{"compound": "Pt₂Ga₃", "space_group": "P3̄m1, no. 164", "system": "Cu atom occupying a Pt lattice site, 1 in every 12 substituted", "method": "r²SCAN+rVV10", "remark": "doubtful", "energy of substitution [eV]": 1.38}
{"compound": "Mg4HfN4", "space_group": "P-43m", "system": "O substituting for N, 1 in 16", "method": "MACE-MPA-0 (machine-learned potential)", "energy of substitution [eV]": -2.73}
{"compound": "MgCuO₂", "space_group": "P2₁/m, no. 11", "system": "In atom occupying a Cu lattice site (site 2 of 2), 1 in every 8 substituted", "method": "MS2", "remark": "doubtful: it includes the strain energy of another functional's geometry", "energy of substitution [eV]": -1.75}
{"compound": "cinnabar-type HgTe", "system": "Se atom occupying a Te lattice site, 1 in every 12 substituted", "method": "DFT (PBE)", "energy of substitution [eV]": -0.12}
{"compound": "SnGe₃Si₂N₈", "space_group": "Pm, no. 6", "system": "vanadium atom occupying a Ge lattice site (site 1 of 3), 1 in every 6 substituted", "method": "PET-OMat-S (machine-learned potential)", "energy of substitution [eV]": -0.92}
{"compound": "Ba2YCu3O8", "space_group": "P4/mmm", "system": "La substituting for Ba, 1 in 4", "method": "DFT (PBE)", "energy of substitution [eV]": -3.26}
{"compound": "TaSiC₂", "space_group": "P3m1, no. 156", "system": "Al atom occupying a Si lattice site (site 3 of 3), 1 in every 9 substituted", "method": "DFT (PBE)", "remark": "doubtful: it includes the strain energy of another functional's geometry", "energy of substitution [eV]": -0.47}
{"compound": "In₄Ga₂PAs₅", "space_group": "P3m1, no. 156", "system": "Sn atom occupying an As lattice site (site 2 of 5), 1 in every 15 substituted", "method": "DFT (PBE)", "remark": "doubtful: it includes the strain energy of another functional's geometry", "energy of substitution [eV]": 1.40}
{"compound": "Sn2SiGe3", "space_group": "P3m1", "system": "Al substituting for Sn (site 2 of 2), 1 in 8", "method": "PET-OMat-S (machine-learned potential)", "energy of substitution [eV]": -0.04}
{"compound": "rock-salt AgCl", "space_group": "Fm-3m", "system": "Cd substituting for Ag, 1 in 16", "method": "DFT (PBEsol)", "remark": "doubtful", "energy of substitution [eV]": -0.09}
{"compound": "Al₄P₂AsSb", "space_group": "P4̄2m, no. 111", "system": "Se atom occupying a P lattice site, 1 in every 8 substituted", "method": "SevenNet-0 (machine-learned potential)", "energy of substitution [eV]": -0.24}
{"compound": "Sn2Ge3Si3", "space_group": "P3m1", "system": "In substituting for Ge (site 3 of 3), 1 in 12", "method": "r²SCAN+D3(BJ)", "remark": "doubtful: it includes the strain energy of another functional's geometry", "energy of substitution [eV]": 0.71}
{"compound": "Ga₃AlN₄", "space_group": "P3m1, no. 156", "system": "As atom occupying a N lattice site (site 3 of 4), 1 in every 16 substituted", "method": "DFT (LDA)", "remark": "doubtful: it includes the strain energy of another functional's geometry", "energy of substitution [eV]": 3.98}
{"compound": "Si₇Ge", "space_group": "P4̄3m, no. 215", "system": "As atom occupying a Ge lattice site, 1 in every 4 substituted", "method": "DFT (r2SCAN)", "energy of substitution [eV]": 0.43}
{"compound": "GaN", "space_group": "Cmc2₁, no. 36", "system": "Zn atom occupying a Ga lattice site, biaxial ε∥ = -1.2% on (112̄0), doping level 1/16", "method": "DFT (PBEsol)", "energy of substitution [eV]": 2.50}
{"compound": "LuScTa₂O₈", "space_group": "P2, no. 3", "system": "Mo atom occupying a Ta lattice site (site 1 of 2), 1 in every 4 substituted", "method": "DFT (PBE)", "remark": "doubtful", "energy of substitution [eV]": 3.97}
{"compound": "CuSi₂P₃", "space_group": "P3m1, no. 156", "system": "Se atom occupying a P lattice site (next to 4 Si), 1 in every 12 substituted", "method": "DFT (PBE)", "energy of substitution [eV]": 1.12}
{"compound": "C15 CaAl2", "space_group": "Fd-3m", "system": "Si substituting for Al, 1 in 16", "method": "DFT (PBEsol)", "energy of substitution [eV]": -0.12}
{"compound": "SnSi₃C₄", "space_group": "P4̄3m, no. 215", "system": "Ga atom occupying a Sn lattice site, 1 in every 8 substituted", "method": "DFT (r2SCAN)", "remark": "doubtful", "energy of substitution [eV]": -0.22}
{"compound": "WSeS", "space_group": "P6̄m2, no. 187", "system": "Bi atom occupying a S lattice site (site 2 of 2), 1 in every 12 substituted", "method": "DFT (r2SCAN)", "remark": "doubtful: it includes the strain energy of another functional's geometry", "energy of substitution [eV]": 2.94}
{"compound": "BaCa₃Zn₂N₄", "space_group": "Amm2, no. 38", "system": "O atom occupying a N lattice site (site 2 of 4), 1 in every 12 substituted", "method": "SevenNet-l3i5 (machine-learned potential)", "energy of substitution [eV]": -3.37}
{"compound": "Ca₄AlBi", "space_group": "P4mm, no. 99", "system": "Na atom occupying a Ca lattice site (5-fold site), 1 in every 16 substituted", "method": "SevenNet-l3i5 (machine-learned potential)", "energy of substitution [eV]": 0.59}
{"compound": "WMoSSe₃", "space_group": "P3m1, no. 156", "system": "vanadium atom occupying a Mo lattice site, 1 in every 4 substituted", "method": "PBE+D3(BJ)", "energy of substitution [eV]": -0.02}
{"compound": "HfTa₂C₃", "space_group": "C2/m, no. 12", "system": "Zr atom occupying a Ta lattice site, 1 in every 10 substituted", "method": "DFT (PBE)", "energy of substitution [eV]": -0.61}